Computed values

1. tetragonal Na2 Nb1 O6 Ta1 (P4/mmm, no. 123): DFT-r2SCAN (remark: doubtful: it includes the strain energy of another functional's geometry) mixing energy relative to NaTaO<sub>3</sub> and NaNbO<sub>3</sub> in the Pm-3m structure 0.292 meV per atom